Simulation summary

BaVTeO6 in P-31c by r2SCAN meta-GGA (remark: without scattering by spins) → lattice thermal conductivity along a at 300 K by the Boltzmann equation in r2SCAN 4.50 W/(m K), lattice thermal conductivity along b at 300 K by the Boltzmann equation in r2SCAN 4.50 W/(m K), lattice thermal conductivity along c at 300 K by the Boltzmann equation in r2SCAN 2.61 W/(m K), mean lattice thermal conductivity with one isotope of each element at 300 K by the Boltzmann equation in r2SCAN 3.89 W/(m K), lattice thermal conductivity in its best direction at 300 K by the Boltzmann equation in r2SCAN 4.50 W/(m K)
ScHBr2 in P6_3/mmc by r²SCAN+rVV10 → lattice thermal conductivity along a at 300 K by the Boltzmann equation in r2SCAN 15.48 W/(m K), lattice thermal conductivity along b at 300 K by the Boltzmann equation in r2SCAN 15.48 W/(m K), lattice thermal conductivity along c at 300 K by the Boltzmann equation in r2SCAN 1.15 W/(m K), free path beyond which half of the heat is carried at 300 K by the Boltzmann equation in r2SCAN 42.4 nm, mean lattice thermal conductivity with one isotope of each element at 300 K by the Boltzmann equation in r2SCAN 10.82 W/(m K), share of the heat-carrying phonons' scattering that is by four-phonon collisions at 300 K by the Boltzmann equation in r2SCAN 5.0 %
Hf2TiO6 in P4_2/mnm by r2SCAN meta-GGA → lattice thermal conductivity along a at 300 K by the Boltzmann equation in r2SCAN 7.17 W/(m K), lattice thermal conductivity along b at 300 K by the Boltzmann equation in r2SCAN 7.17 W/(m K), lattice thermal conductivity along c at 300 K by the Boltzmann equation in r2SCAN 8.36 W/(m K), free path beyond which half of the heat is carried at 300 K by the Boltzmann equation in r2SCAN 21.7 nm, mean lattice thermal conductivity with one isotope of each element at 300 K by the Boltzmann equation in r2SCAN 7.62 W/(m K), share of the heat-carrying phonons' scattering that is by four-phonon collisions at 300 K by the Boltzmann equation in r2SCAN 10.1 %
CdCN2 (cadmium cyanamide) in R-3m by r2SCAN meta-GGA → lattice thermal conductivity along a at 300 K by the Boltzmann equation in r2SCAN 5.65 W/(m K), lattice thermal conductivity along b at 300 K by the Boltzmann equation in r2SCAN 5.65 W/(m K), lattice thermal conductivity along c at 300 K by the Boltzmann equation in r2SCAN 9.33 W/(m K), free path beyond which half of the heat is carried at 300 K by the Boltzmann equation in r2SCAN 32.0 nm, mean lattice thermal conductivity with one isotope of each element at 300 K by the Boltzmann equation in r2SCAN 6.93 W/(m K), share of the heat-carrying phonons' scattering that is by four-phonon collisions at 300 K by the Boltzmann equation in r2SCAN 22.4 %